CuAgF6 (space group R-3); DFT-PBEsol; lattice constant a 5.243 Å; unit cell dimension c 13.53 Å; calculated density 4.414 g/cm^3; mean NN distance 1.900 Å; separation of the closest pair of atoms 1.880 Å
(110) NH4At surface (space group P-43m), 6.2 Å film; DFT (LDA); ionization potential (IP) 5.1 eV
Zn5Pd6Y, slab model of the (010) surface, about 12 Å thick ({110} on the underlying tetragonal axes), with Ni for the outermost Pd; DFT-PBEsol; density of electronic states g(E) within roughly 0.2 eV on either side of the Fermi level 0.486 states/eV per atom
NiCo2B (space group C2), Pd replacing Ni (Pd_Ni), 1 in 8; HISS (remark: doubtful: the run may have ended in a false, metastable or unconverged electronic or spin state); density of electronic states g(E) within roughly 0.4 eV on either side of the Fermi level 0.171 states/eV per atom; spin polarization P close to the Fermi level 13.11 %; net magnetic moment of the simulation cell (spin only) 31.49 μB; largest atomic spin magnetic moment 2.205 μB
AlCu4 (space group I4/m); N12; density of electronic states g(E) within roughly 0.2 eV on either side of the Fermi level 0.288 states/eV per atom
AlYO2S (space group P4mm); DFT-HSE06; lattice constant a 3.643 Å; unit cell dimension c 5.468 Å
W3NbS6Se2 (space group Imm2), Bi replacing Se (Bi_Se), 1 in 4; r2SCAN+D3(BJ); density of electronic states g(E) within roughly 0.4 eV on either side of the Fermi level 0.351 states/eV per atom
IrIn2O6 (space group P42/mnm), (001) surface, 14.7 Å film; r2SCAN+D3(BJ); total magnetic moment per atom 0.3 μ_B/atom